{"compound": "amorphous InGaZnO4 of low density (5.24 g/cm³)", "system": "O atom (neighbours Ga at 1.87 Å (which has 4 O), Ga at 1.88 Å (4 O), Zn at 1.99 Å (4 O); 3.12 Å from the defect) at interstitial H (charge -1; as H on metal; nearest metals Ga at 1.5 Å, Zn at 2.7 Å, Ga at 2.8 Å, Ga at 3.0 Å and In at 3.0 Å)", "method": "r2SCAN meta-GGA", "remark": "not checked against measurements; a learned potential made the glass; usually not the lowest form at this charge; without the cell's charged background, about 0.2 eV higher per unit of positive charge; with the core hole its sign may differ", "ΔEB(O 1s, initial state) with respect to the pristine-film O average [eV]": 0.09, "ΔEB(O 1s, initial state) with respect to the same site in the defect-free cell [eV]": 0.70}
{"compound": "amorphous In-Ga-Zn oxide (In:Ga:Zn = 1:1:2)", "system": "O atom (neighbours Ga at 1.87 Å (which has 4 O), Zn at 2.12 Å (4 O), Zn at 2.12 Å (4 O), In at 2.39 Å (6 O); 3.96 Å from the defect) at an O vacancy holding one H (charge +1; as H on metal; the missing O was bonded to 2 In and 2 Zn; nearest metals In at 1.9 Å, Zn at 2.5 Å, In at 2.6 Å, Zn at 3.0 Å and Zn at 3.4 Å)", "method": "r2SCAN meta-GGA", "remark": "not checked against measurements; a learned potential made the glass; without the cell's charged background, about 0.2 eV higher per unit of positive charge; with the core hole its sign may differ", "ΔEB(O 1s, initial state) with respect to the pristine-film O average [eV]": 0.25, "ΔEB(O 1s, initial state) with respect to the same site in the defect-free cell [eV]": 0.44}
{"compound": "Ga2O3 with an amorphous structure", "system": "O atom (bonded to 3 Ga; 2.81 Å from the defect) at an O vacancy holding one H (charge +1; as H on metal; the missing O was bonded to 3 Ga; nearest metals Ga at 1.7 Å, Ga at 1.8 Å, Ga at 2.4 Å, Ga at 3.0 Å and Ga at 3.1 Å)", "method": "r2SCAN meta-GGA", "remark": "not checked against measurements; a learned potential made the glass; includes a lasting rearrangement of the glass; without the cell's charged background, about 0.2 eV higher per unit of positive charge; with the core hole its sign may differ", "ΔEB(O 1s, initial state) with respect to the pristine-film O average [eV]": 0.24, "ΔEB(O 1s, initial state) with respect to the same site in the defect-free cell [eV]": 0.26}
{"compound": "amorphous In-Ga-Zn oxide (In:Ga:Zn = 4:2:3)", "system": "O atom (bonded to 3 In; 3.61 Å from the defect) at an O vacancy (charge 0; the missing O was bonded to 3 In and 1 Zn; nearest metals In at 1.7 Å, In at 2.1 Å, Zn at 2.4 Å, In at 2.7 Å and Zn at 3.1 Å)", "method": "r2SCAN meta-GGA", "remark": "not checked against measurements; a learned potential made the glass; it may ionize in a larger cell; with the core hole its sign may differ", "ΔEB(O 1s, initial state) with respect to the pristine-film O average [eV]": -0.34, "ΔEB(O 1s, initial state) with respect to the same site in the defect-free cell [eV]": -0.18}